Formula, Symmetry, Case, Functional, Remark, γ_surf [J/m^2], expt.
cubic intermetallic Sc2RhAl, #225, (110) surface, r²SCAN, -, 1.30, -
Sc5Ga2Sb, Cmcm, (001) surface, r²SCAN+rVV10, -, 1.41, -
tetragonal intermetallic ScMg2Zn, #139, (114) surface, r²SCAN, -, 1.13, -
MoFe2 Laves phase, -, (21-30) surface, r²SCAN, -, 2.78, -
orthorhombic intermetallic Y3Pd2Zn9, #71, (010) surface, r²SCAN, -, 1.29, -
orthorhombic sodium silver antimonide Na3Ag4Sb4, #71, (114) surface, r²SCAN+rVV10, -, 0.61, -
tetragonal MgHgGe2P4, #82, (103) surface, r²SCAN+rVV10, may be polar, 0.92, -
rhombohedral intermetallic Zr2NiAl3, #166, "(10-11) surface, nonmagnetic calculation", PBEsol, -, 1.91, -
SrBi3, Pm-3m, (110) surface, r²SCAN, perhaps lowered by a distortion, 0.43, -
hexagonal intermetallic Sc2RuZn3, #194, (10-10) surface, r²SCAN, -, 1.35, -
monoclinic hafnium zirconium nitride Hf2Zr2N3, #12, (31-1) surface, r²SCAN, -, 1.64, -
monoclinic hafnium zirconium oxide HfZr4O, #15, (10-1) surface, r²SCAN, -, 2.09, -
monoclinic lanthanum magnesium manganese oxide La2MgMnO6, #14, (11-2) surface, r²SCAN+U, -, 1.37, -
orthorhombic yttrium tantalum nitride YTa2N4, #62, (001) surface, r²SCAN, -, 1.55, -
magnesium oxide MgO, -, (100) surface, r²SCAN, -, 1.09, "surface energy = 1.15 J/m² ((100) face, 293 K, effective fracture surface energy, may include plastic work, cleavage)"
tetragonal ordered Ge0.5Si0.5S2, #82, (001) surface, r²SCAN+rVV10, -, 0.74, -
orthorhombic rubidium terbium zinc telluride RbTbZnTe3, #63, (010) surface, r²SCAN+rVV10, -, 0.30, -
BaSn2P2, P42mc, (101) surface, r²SCAN, -, 0.54, -
rhombohedral dysprosium phosphide Dy4P3, #166, (01-18) surface, r²SCAN, -, 0.86, -
tetragonal cesium lithium zinc sulfide CsLiZnS2, #119, (105) surface, r²SCAN+rVV10, -, 0.51, -
hexagonal thulium tantalum boride TmTaB4, #191, (10-13) surface, r²SCAN, -, 2.88, -
Y2CoIn8, P4/mmm, (001) surface, r²SCAN, -, 0.82, -
orthorhombic intermetallic Y6Ir5, #71, (100) surface, r²SCAN+rVV10, -, 1.67, -
orthorhombic CCl2F2, #43, (001) surface, r²SCAN+rVV10, -, 0.10, -